NiAuPd3In (P-6m2) by TM (remark: doubtful: the average over energy may be far from the value at the Fermi level itself, and can even change the other way) -> density of states within about 0.2 eV of the Fermi level 0.458 states/eV per atom
Ba1 Ga2 Ge1 Zn1 (I-4m2) by TPSS -> density of states within about 0.2 eV of the Fermi level 0.298 states/eV per atom
C1 Ge5 Si4 (Imm2), 10 GPa by GFN1-xTB (tight binding) -> density of states within about 0.2 eV of the Fermi level 0.091 states/eV per atom
Pt3Al (Pm-3m), -1% biaxial strain in the (111) plane by HSE06 -> density of states within about 0.2 eV of the Fermi level 0.496 states/eV per atom, mean Fermi velocity 5.330 10⁵ m/s
O4 U1 Y1 (P4/mmm) by r2SCAN (remark: doubtful) -> density of states within about 0.2 eV of the Fermi level 0.175 states/eV per atom, spin polarisation near the Fermi level 99.98 %
Ge1 Hg6 La2 Si1 (Amm2), at the lattice parameters of La2Zn6SiGe by PBEsol -> density of states within about 0.2 eV of the Fermi level 0.223 states/eV per atom
CoCuAl5 (R3m) by PBEsol -> density of states within about 0.2 eV of the Fermi level 0.431 states/eV per atom, spin polarisation near the Fermi level -13.48 %, largest spin moment on one atom 0.519 μB
Ge2 Mg4 Ni1 Pd1 (P-6m2), at the lattice parameters of Mg4PtPdGe2 by SG4 -> density of states within about 0.2 eV of the Fermi level 0.279 states/eV per atom
Fe1 S6 V2 (C2/m), uniaxial strain ε = +2% along [010] by optPBE-vdW -> density of states within about 0.2 eV of the Fermi level 0.401 states/eV per atom
Ti2W5 (C2/m), -0.8% uniaxial strain along [010] by r2SCAN -> density of states within about 0.2 eV of the Fermi level 0.777 states/eV per atom, energy relative to the unstrained cell 1.064 meV/atom, uniaxial stress, positive in tension -2.415 GPa
Au1 Bi1 Ni1 Sb1 Sr1 (P4/nmm) by SG4 -> density of states within about 0.2 eV of the Fermi level 0.383 states/eV per atom
Co1 Ni4 Sn1 (C2/m) by r2SCAN -> density of states within about 0.2 eV of the Fermi level 0.733 states/eV per atom, spin polarisation near the Fermi level -46.90 %, largest spin moment on one atom 1.780 μB